Sr6Cr9O2S22 (R-3, rhombohedral) | r²SCAN | average on-site IFC (Sr): 54 N/m | average on-site IFC (Cr): 210 N/m | average on-site IFC (O): 177 N/m | average on-site IFC (S): 121 N/m
TlBaAsS4 (P2_1/m, monoclinic) | r2SCAN+rVV10 | average on-site IFC (Tl): 23 N/m | average on-site IFC (Ba): 68 N/m | average on-site IFC (As): 325 N/m | average on-site IFC (S): 113 N/m